Calculated properties

A Ce atom occupying an Al lattice site in w-AlN (+1 charge state, 1 × 10²⁰ defects per cm³, excluding scattering by free carriers, isotropic average) was studied in HSE06 (partly with r2SCAN force constants) + T-matrix and Boltzmann transport (remark: the same calculation in r2SCAN missed its lab check on dopants that give free carriers; the defect's scattering is probably a little low), where its reduction of the lattice thermal conductivity at 300 K equals 68 % and its added thermal resistivity at 300 K equals 6.1 m K/kW. Within PBEsol (partly with r2SCAN force constants) + T-matrix and Boltzmann transport, a Rh atom occupying a C lattice site in 4H-SiC (4H polytype, quasicubic carbon site, +1 charge state, defect density 1 × 10²⁰ cm⁻³, without phonon-electron scattering, orientational average) (remark: the same calculation in r2SCAN missed its lab check on dopants that give free carriers; the defect's scattering is probably a little low; from a small supercell, whose images affect the defect strongly) is found to have a reduction of the lattice thermal conductivity at 300 K of 71 % and an added thermal resistivity at 300 K of 5.7 m K/kW. A Ti atom occupying a Ga lattice site in 3C-GaP (charge +1, defect conc. 1E20 cm-3, w/o free-carrier scattering) was studied in r2SCAN + T-matrix and Boltzmann transport (remark: this method missed its lab check on dopants that give free carriers; the defect's scattering is probably a little low), where its reduction of the lattice thermal conductivity at 300 K equals 52 % and its added thermal resistivity at 300 K equals 10 m K/kW. Within HSE06 (partly with r2SCAN force constants) + T-matrix and Boltzmann transport, a vacant O lattice site in bixbyite In₂O₃ (Ia3̄) (neutral defects at 1e20 cm⁻³) (remark: the same calculation in r2SCAN missed its lab check; a lower structure may have been missed; this charge state may not be the stable one) is found to have a reduction of the lattice thermal conductivity at 300 K of 25 % and an added thermal resistivity at 300 K of 26 m K/kW. Within PBEsol (partly with r2SCAN force constants) + T-matrix and Boltzmann transport, a Fe atom occupying a Zn lattice site in ZnInGaO₄ (R3m) (ordered approximant, 1e20 defects/cc, each with charge +2 and 4 unpaired e⁻, excl. free-carrier scattering, directional avg.) (remark: the same calculation in r2SCAN missed its lab check on dopants that give free carriers; the defect's scattering is probably a little low; leaves out scattering by the defect's spin or reorientation; the real, disordered material conducts heat much less well; probably a little high, from the phonon mesh) is found to have a reduction of the lattice thermal conductivity at 300 K of 18 % and an added thermal resistivity at 300 K of 9.5 m K/kW. Within r2SCAN + T-matrix and Boltzmann transport, N on C's site in C (Fd-3m) (neutral, 1 unpaired electron, 1e20 defects/cm³) (remark: this method missed its lab check; leaves out scattering by the defect's spin or reorientation) is found to have a reduction of the lattice thermal conductivity at 300 K of 53 % and an added thermal resistivity at 300 K of 0.48 m K/kW. Within PBEsol (partly with r2SCAN force constants) + T-matrix and Boltzmann transport, a vacant O lattice site in wurtzite BeO (uncharged defects at 1E20/cm3, mean over crystal directions) (remark: the same calculation in r2SCAN missed its lab check; a lower structure may have been missed; this charge state may not be the stable one) is found to have a reduction of the lattice thermal conductivity at 300 K of 34 % and an added thermal resistivity at 300 K of 1.4 m K/kW. A vacancy on Hf's site in monoclinic HfO2 (P21/c) (charge -4, no free-carrier scattering, 1e20 defects/cm³, averaged over directions) was studied in PBEsol (partly with r2SCAN force constants) + T-matrix and Boltzmann transport (remark: the same calculation in r2SCAN missed its lab check on dopants that give free carriers; the defect's scattering is probably a little low; the change in the bonds probably reaches beyond the atoms calculated; the host's anharmonic force constants fit less well than usual; a lower structure may have been missed; this charge state may not be the stable one), where its reduction of the lattice thermal conductivity at 300 K equals 38 % and its added thermal resistivity at 300 K equals 46 m K/kW. A H atom occupying an As lattice site in zincblende InAs (1×10²⁰ cm⁻³ defects in the +2 charge state, H displaced on relaxation into an interstitial–vacancy-like pair, without phonon–carrier scattering) was studied in HSE06 (partly with r2SCAN force constants) + T-matrix and Boltzmann transport (remark: the same calculation in r2SCAN missed its lab check on dopants that give free carriers; the defect's scattering is probably a little low), where its reduction of the lattice thermal conductivity at 300 K equals 66 % and its added thermal resistivity at 300 K equals 71 m K/kW. Within r2SCAN + T-matrix and Boltzmann transport, an Ag atom occupying a Ga lattice site in cubic GaAs (charge -2, defect conc. 1E20 cm-3, w/o free-carrier scattering) (remark: this method missed its lab check on dopants that give free carriers; the defect's scattering is probably a little low) is found to have a reduction of the lattice thermal conductivity at 300 K of 44 % and an added thermal resistivity at 300 K of 18 m K/kW. Within r2SCAN + T-matrix and Boltzmann transport, a vacant N lattice site in wurtzite GaN (P6₃mc) (+3 charge state, 1 × 10²⁰ defects per cm³, excluding scattering by free carriers, isotropic average) (remark: this method missed its lab check on dopants that give free carriers; the defect's scattering is probably a little low; a lower structure may have been missed; this charge state may not be the stable one) is found to have a reduction of the lattice thermal conductivity at 300 K of 61 % and an added thermal resistivity at 300 K of 6.5 m K/kW. Substitutional Cu in Ge-I (charge -3, defect conc. 1E20 cm-3, w/o free-carrier scattering) was studied in HSE06 (partly with r2SCAN force constants) + T-matrix and Boltzmann transport (remark: the same calculation in r2SCAN missed its lab check on dopants that give free carriers; from a small supercell, whose images affect the defect strongly), where its reduction of the lattice thermal conductivity at 300 K equals 38 % and its added thermal resistivity at 300 K equals 9.3 m K/kW. Interstitial Li in β-Ga2O3 (C2/m) (charge +1, no free-carrier scattering, 1e20 defects/cm³, averaged over directions) was studied in r2SCAN + T-matrix and Boltzmann transport (remark: this method missed its lab check on dopants that give free carriers; the defect's scattering is probably a little low; probably a little high, from the phonon mesh), where its reduction of the lattice thermal conductivity at 300 K equals 13 % and its added thermal resistivity at 300 K equals 8.0 m K/kW. An As atom occupying an Al lattice site in α-Al₂O₃ (R3̄c) (uncharged defects at 1E20/cm3, mean over crystal directions) was studied in HSE06 (partly with r2SCAN force constants) + T-matrix and Boltzmann transport (remark: the same calculation in r2SCAN missed its lab check), where its reduction of the lattice thermal conductivity at 300 K equals 25 % and its added thermal resistivity at 300 K equals 8.9 m K/kW. Substitutional Nb in diamond cubic Si (defect charge +1, Nb in a relaxed off-site position, scattering by free carriers excluded, 1e20 defects per cm³) was studied in r2SCAN + T-matrix and Boltzmann transport (remark: this method missed its lab check on dopants that give free carriers), where its reduction of the lattice thermal conductivity at 300 K equals 61 % and its added thermal resistivity at 300 K equals 9.4 m K/kW. A vacant In lattice site in zincblende InP (F4̄3m) (charge -3, defect conc. 1E20 cm-3, w/o free-carrier scattering) was studied in PBEsol (partly with r2SCAN force constants) + T-matrix and Boltzmann transport (remark: the same calculation in r2SCAN missed its lab check on dopants that give free carriers; the defect's scattering is probably a little low; the change in the bonds probably reaches beyond the atoms calculated; from a small supercell, whose images affect the defect strongly; a lower structure may have been missed; this charge state may not be the stable one), where its reduction of the lattice thermal conductivity at 300 K equals 76 % and its added thermal resistivity at 300 K equals 63 m K/kW. Within PBEsol (partly with r2SCAN force constants) + T-matrix and Boltzmann transport, a Ce atom occupying a Mg lattice site in MgO (Fm3̄m) (charge +2, defect conc. 1E20 cm-3, w/o free-carrier scattering) (remark: the same calculation in r2SCAN missed its lab check on dopants that give free carriers; the defect's scattering is probably a little low) is found to have a reduction of the lattice thermal conductivity at 300 K of 36 % and an added thermal resistivity at 300 K of 10 m K/kW. Within HSE06 (partly with r2SCAN force constants) + T-matrix and Boltzmann transport, a vacant N lattice site in β-Si₃N₄ (P6₃/m) (N site at Wyckoff 2c (3-fold axis), q = +1, without phonon–carrier scattering, defect density 1e20 cm⁻³, orientational average) (remark: the same calculation in r2SCAN missed its lab check on dopants that give free carriers; the defect's scattering is probably a little low; this method makes the pure crystal's conductivity far too high; a defect's relative effect may be much too large; a lower structure may have been missed; this charge state may not be the stable one) is found to have a reduction of the lattice thermal conductivity at 300 K of 49 %. S on P's site in zinc-blende BP (F-43m) (charge +1, no free-carrier scattering, 1e20 defects/cm³) was studied in r2SCAN + T-matrix and Boltzmann transport (remark: this method missed its lab check on dopants that give free carriers), where its reduction of the lattice thermal conductivity at 300 K equals 5.0 % and its added thermal resistivity at 300 K equals 0.11 m K/kW. H on N's site in BN (F-43m) (charge +2, no free-carrier scattering, 1e20 defects/cm³) was studied in r2SCAN + T-matrix and Boltzmann transport (remark: this method missed its lab check on dopants that give free carriers; the defect's scattering is probably a little low), where its reduction of the lattice thermal conductivity at 300 K equals 57 % and its added thermal resistivity at 300 K equals 1.6 m K/kW. A P atom occupying a Ge lattice site in zincblende GeSi (ordered model, q = +1, n_def = 1×10²⁰ cm⁻³, without phonon-carrier scattering) was studied in PBEsol (partly with r2SCAN force constants) + T-matrix and Boltzmann transport (remark: the same calculation in r2SCAN missed its lab check on dopants that give free carriers; the real, disordered material conducts heat much less well), where its reduction of the lattice thermal conductivity at 300 K equals 27 % and its added thermal resistivity at 300 K equals 3.4 m K/kW. A Cd atom occupying a Zn lattice site in wurtzite ZnO (P6₃mc) (uncharged defects at 1E20/cm3, mean over crystal directions) was studied in HSE06 (partly with r2SCAN force constants) + T-matrix and Boltzmann transport (remark: the same calculation in r2SCAN missed its lab check), where its reduction of the lattice thermal conductivity at 300 K equals 29 % and its added thermal resistivity at 300 K equals 7.4 m K/kW. Within r2SCAN + T-matrix and Boltzmann transport, an As atom occupying a Sn lattice site in rutile SnO₂ (+1 charge state, 1 × 10²⁰ defects per cm³, excluding scattering by free carriers, isotropic average) (remark: this method missed its lab check on dopants that give free carriers; the defect's scattering is probably a little low) is found to have a reduction of the lattice thermal conductivity at 300 K of 14 % and an added thermal resistivity at 300 K of 3.6 m K/kW. P on In's site in wurtzite InN (P63mc) (charge +2, no free-carrier scattering, 1e20 defects/cm³, averaged over directions) was studied in PBEsol (partly with r2SCAN force constants) + T-matrix and Boltzmann transport (remark: the same calculation in r2SCAN missed its lab check on dopants that give free carriers; the defect's scattering is probably a little low; the host's gap nearly or wholly closes in this functional), where its reduction of the lattice thermal conductivity at 300 K equals 52 % and its added thermal resistivity at 300 K equals 9.6 m K/kW.